compound  space group  system  theory  remark  result
Pb1 Rh1 Sr1  C2/m, no. 12  neutral strontium-site vacancy  r²SCAN  -  vacancy-induced change in total magnetic moment 0.00 μ_B
Cd2 O8 Ra1 V2  I41/acd, no. 142  -  r2SCAN+U  -  E_f -2.34 eV per atom
Ag2 Cu1 Ta1 Te4  P-42m, no. 111  -  r2SCAN+rVV10  -  calculated energy band gap 1.29 eV
Lu2MoO6  C2/c  (42-1) surface, atoms: as cut, against: SiC  HSE06, as a correction to r2SCAN  -  ionization energy (HSE06) 7.21 eV; E_vac − EC (HSE06) 3.77 eV
Ba4 S5 Sn1(10-110) surface  R-3m, no. 166  -  r2SCAN+rVV10  the crystal distorts in a learned potential  E_vac − E_VBM (semilocal DFT) 3.93 eV; E_vac − E_CBM (semilocal DFT) 2.32 eV
In32 O72 Sc15 Y1  P3, no. 143  -  r²SCAN  -  density 6.20 g/cm^3; energy relative to competing phases 43 meV atom⁻¹; atomization energy per atom 5.36 eV per atom
Al3 Ta1 Zr4(211) surface  I4/mcm, no. 140  -  r²SCAN  -  work function φ 3.42 eV
In1 La1 O6 Te1  P-31c, no. 163  -  r²SCAN  -  E_f -2.15 eV per atom
Mn2 O4 Ti1  P4322, no. 95  -  r2SCAN+U  -  OH* binding free energy ΔG_OH 0.67 eV; oxygen evolution overpotential η 0.80 V; free energy change from *OH to *O 2.03 eV
Y3Cu2Ga  Cmcm  (010) surface  r2SCAN+rVV10  -  surface energy 1.05 J m-2
chalcopyrite CuBSe2  -  -  r²SCAN  no self-trapped carrier was found  hole self-trapping energy 0.00 eV
Cr1 Hf3 O32 Sr24  P4/mmm, no. 123  -  r²SCAN  the magnetic order is undecided  largest local moment 1.74 μ_B; μ_0M_s 0.02 T; energy advantage of parallel spin alignment over the best alternative arrangement 0.0 meV per magnetic atom
Bi3 In1 S6  P21/m, no. 11  neutral sulfur-site vacancy  HSE06+D3  -  vacancy-induced change in total magnetic moment 0.00 μ_B
wolframite-type MnMoO4(110) surface  -  -  r2SCAN+U  -  surface energy 0.67 J m-2
B1 C4 Cu1 N4  P-43m, no. 215  -  derived from HSE06, and from the study of self-trapping (r2SCAN, with the carrier's self-interaction removed), with any spin-orbit correction  -  calculated bandgap with any SOC correction, minus the depth of the hole polaron level 4.11 eV
Sr15NiGe16O48  Imm2  -  r2SCANh  the magnetic order is undecided  magnetization M 0.03 μ_B/atom